We ran r2SCAN+rVV10 on monoclinic P21/c ZrO2 co-doped with Sc (12.5%) and W (6.25%) on the cation sublattice (cell and ions relaxed to zero stress, single Zr26Sc4W2O64 SQS cell) and found that its effective coordination number (ECN) of O is 3.3 and its mean interatomic distance from O to its bonded neighbors is 2.123 Å.
We ran r2SCAN+rVV10 on monoclinic P21/c HfO2 co-doped with Sr (6.25%) and Mo (6.25%) on the cation sublattice (cell and ions relaxed to zero stress, single Hf28Sr2Mo2O64 SQS cell) and found that its effective coordination number (ECN) of O is 3.2 and its mean interatomic distance from O to its bonded neighbors is 2.114 Å.
We ran r2SCAN+rVV10 on Zn-doped antipolar orthorhombic Pbca Hf0.5Zr0.5O2 with 3.12% Zn on the cation sites and 1.56% charge-compensating O vacancies on the O sites (epitaxial constraint: polar phase (001), biaxial strain -2%, orientation of lowest energy for this phase, 1 SQS, Zr16Hf15ZnO63) and found that its effective coordination number (ECN) of O is 3.4 and its mean interatomic distance from O to its bonded neighbors is 2.135 Å.